Simulation summary

With HISS, we obtain for a cadmium–vacancy defect pair (Cd_Ga–Va_N) in GaN (net spin 1 μB at charge +1 and 0 μB at charge 0) (remark: one charge is never the lowest (negative U)) a mass-weighted lattice relaxation ΔQ between the +1 and 0 charge states of 3.69 amu^½ Å and a maximum ionic displacement between the +1 and 0 charge states of 0.22 Å.
With r2SCAN+rVV10, we obtain for a free-standing (101) film of 5 cation layers cut from tetragonal (P42/nmc) Hf0.5Zr0.5O2 (indexed on a 3.6 × 3.6 × 5.2 Å cell, Hf and Zr in alternate planes, with 1 HCl taken up on each face per 45 Å² cell) (remark: the same calculation in HSE06 missed its lab check; sensitive to the arrangement of H; the k-mesh can miss a band edge) an IP (bulk VBM, average of both sides) of 8.14 eV.
With HSE06 on r2SCAN geometries, we obtain for the 24 Ga atoms in a-InGaZnO₄ model prepared by cooling at 270 K/ps (defect-free, quenched sample 8) (remark: such values missed their lab check; a learned potential made the glass) an avg. ⁷¹Ga QCC magnitude (C_Q, all sites) of 17.4 MHz, an average absolute nuclear quadrupole coupling constant (C_Q) of ⁷¹Ga for the 17 sites with 4-fold oxygen coordination of 17.3 MHz and an average absolute nuclear quadrupole coupling constant (C_Q) of ⁷¹Ga for the 6 sites with 5-fold oxygen coordination of 19.4 MHz.
Calculations on C₂H₆(ads) → 2 CH₃(ads) on Cu(111) with harmonic transition-state theory on optB88-vdW//rev-vdW-DF2 (remark: the same calculation in rev-vdW-DF2 missed its lab check on barriers) yield a 200 °C forward rate constant, log10(k/s⁻¹) of -18.1, a 300 °C forward rate constant, log10(k/s⁻¹) of -12.9, a 400 °C forward rate constant, log10(k/s⁻¹) of -9.3, a log10 of the reverse rate coefficient in s⁻¹ per surface site at 300 °C, for unit coverages of the reacting species of -1.3 and a log10 of the reaction probability per gas-surface collision at 300 °C of -24.4.